With rev-vdW-DF2, we obtain for the band of the antisymmetric N-C stretch of CH3 bonded to N (mixed with the rock of CH3 bonded to N; the 3rd highest in wavenumber of 3 such; one mode per cell) at the reacting site after the step Hf-O-H* + SiH(NMe2)3 → Hf-O-SiH(NMe2)2* + HNMe2 (earlier: HfCl4 binds at O-H and loses Cl as HCl, then H2O replaces the grafted group's Cl with OH, releasing HCl (three times)) on (101) surface of α-cristobalite SiO2 with 4.9 Q³ silanols/nm² (simulation cell of 1.6 nm²) (remark: such values missed their lab check in r2SCAN+rVV10; the product may have lower forms) a harmonic normal-mode frequency of 1035 cm^-1.
Calculations on the band of the antisymmetric Al-C stretch of CH3 bonded to Al (the lower in wavenumber of 2 such; 2 modes per cell) at the reacting site after the step O-SiMe3* + Al2Me6 → O-Al2Me5* + SiMe4 (earlier: SiMe3(NMe2) binds at O-H and loses NMe2 as HNMe2) on hydroxylated α-Al2O3(0001) slab bearing 15.3 bridging OH per square nanometer of surface (simulation cell of 1.4 nm²) with rev-vdW-DF2 (remark: such values missed their lab check in r2SCAN+rVV10; the product may have lower forms; less sure, as it couples to atoms that were held) yield an intensity-weighted ⟨ν̃_harm⟩ of 578 cm^-1.
Calculations on a Si–O defect pair (Si_{Hf}–O_{i}) in ferroelectric orthorhombic HfO2 (charge -2, at a 3-fold site of O, C1 symmetry, local vibrational mode: the 3rd highest of 3 found about its light atoms) with r²SCAN (remark: its lab check passed, but had no case like this; may lie within the host's longitudinal optical band) yield a mode frequency (harmonic) of 824 cm^-1, an ω_harm (defect ²⁸Si → ³⁰Si) of 818 cm^-1 and an ω_harm (¹⁶O→¹⁸O at defect O) of 820 cm^-1.